Simulation summary

When Hf2Zr3O10 (space group I4/mmm) is calculated with GGA-PBE, the electron effective mass is 0.90 m0.
We ran r²SCAN on InAl2GaAs3Sb (space group P1) (P1 chemical order, 58% hetero-pairs) and found that its electron effective mass is 0.08 m0.
We ran r²SCAN on ZnInAlO4 (space group Imma) and found that its electron effective mass is 0.28 m0.
We ran WC on GaAlPSb (space group I212121) and found that its electron effective mass is 0.08 m0.